Simulation summary

formula	symmetry	case	method	remark	computed band gap [eV]	measured
Cs4Na3LiSi2O8	P1	-	PBEsol	-	3.2	-
TaWTe2S2	-	sheet	r2SCAN	-	0.0	-
low quartz (silica)	-	-	RPBE	-	6.1	band gap 9.0 eV (quartz, approximate)
BP	-	sheet	PBE	-	0.9	-
NbTaSi2	Amm2	(010) surface, 6.5 Å film	PBE	-	0.0	-
Fe$_{7}$Nb$_{5}$Ta	#160	-	PBE	-	0.0	-
CuRbTe(100) surface	#129	9.4 Å thick film	PBE	-	0.6	-
BiSbSeTe$_{2}$	#160	-	PBE+D3	doubtful: the gap is so narrow that the bands may be crossed or inverted	0.1	-